{"compound": "HfTiC", "space_group": "Cmmm", "method": "MACE-MPA-0 (machine-learned potential)", "formation energy [eV per atom]": -0.7}
{"compound": "WC-type tantalum carbide", "system": "(11-20) face, 9.1 Å film", "method": "DFT (PBEsol)", "surface energy [J/m²]": 2.9, "observed": "TaC (phase not stated): mean surface energy 1.29 J/m² (1373 K)"}
{"compound": "CdZn2Te3", "space_group": "P3m1", "system": "neutral point defect V_Zn (site 2 of 2), 24-atom cell", "method": "PBEsol+D3(BJ)", "calculated widest gap near the Fermi level [eV]": 0.914, "calculated gap between filled and empty levels [eV]": 0.000}
{"compound": "Sn2AsP", "space_group": "P4/mmm", "method": "DFT-LDA", "remark": "doubtful: it includes the strain energy of another functional's geometry", "energy of mixing from SnP and SnAs in the Fm-3m structure [meV/atom]": 13.73}
{"compound": "cubic Laves phase HfW2", "system": "neutral point defect V_W, 24-atom cell", "method": "DFT (PBEsol)", "density of states within about 0.4 eV of the Fermi level [states/eV per atom]": 0.684}
{"compound": "tetragonal germanium disulfide", "space_group": "I-42d", "system": "neutral point defect V_Ge, 30-atom cell, Ge-rich", "method": "PET-MAD-S 1.6+D3(BJ) (machine-learned potential)", "formation energy [eV]": 3.0}
{"compound": "Pt2Bi3Sb", "space_group": "R-3", "system": "(0001) face, 4.0 Å film", "method": "DFT (PBEsol)", "surface energy [J/m²]": 0.5}
{"compound": "2H-germanium carbide", "system": "(10-10) face, 11.3 Å film, hydrogen-capped", "method": "HSE06@PBE", "calculated band gap [eV]": 3.5}
{"compound": "In2Sc2Se3Te3", "space_group": "Imm2", "method": "rSCAN", "remark": "doubtful: it includes the strain energy of another functional's geometry", "formation energy [eV per atom]": -0.9}
{"compound": "ordered Al0.5Ga0.5As", "space_group": "Cm", "method": "HSE03", "calculated band gap [eV]": 1.6}
{"compound": "InAl2Ga3N6", "space_group": "Pm", "method": "PET-MAD-S 1.6 (machine-learned potential)", "bulk modulus [GPa]": 188}
{"compound": "InGa2AlO6", "space_group": "Cm", "system": "neutral point defect V_Ga (site 2 of 2), 30-atom cell", "method": "DFT (PBE)", "mean outward shift of the defect site's first shell of neighbours [Å]": 0.068, "largest shift of a host atom [Å]": 0.203}